First-principles data

formula & case & functional & remark & O 1s binding energy (referenced to the vacuum level of the adsorbate-free surface, calibrated to one measured line) [eV] & O 1s BE shift from the substrate signal [eV] \\
\hline
hydroxylated monoclinic HfO2(001), with 7.6 bridging OH per nm² & surface O atom (bonded to 2 Hf, and to Mo of the adsorbate; 0.3 Å below the adsorbate-free surface's top heavy atom) beside intact adsorbed MoO2Cl2, coverage 0.95 per nm² & HSE06 ΔSCF on r2SCAN+rVV10 geometries & its lab check passed, but had no case like this & 536.03 & 0.72 \\